| Compound | System | Method | Remark | Core-level In 3d binding-energy shift (relative to its element's mean in the defect-free film) [eV] |
|---|---|---|---|---|
| low-density amorphous InGaZnO₄ (4.75 g/cm³) | In atom (with a share of the trapped electrons; neighbours O at 2.07, 2.30 and 2.31 Å; nearest metal In at 2.80 Å; 1.41 Å from the defect) at an O vacancy holding one H (charge -1; as H on metal; the missing O was bonded to 2 In and 1 Zn; nearest metals In at 1.4 Å, In at 2.4 Å, Zn at 2.6 Å, Ga at 3.1 Å and In at 3.7 Å) | LAK ΔSCF on r2SCAN geometries | not checked against measurements; a learned potential made the glass; metals trap two of the electrons, and in HSE06 such forms are almost never as stable as charge +1; without the cell's charged background, about 0.2 eV higher per unit of positive charge | -0.40 |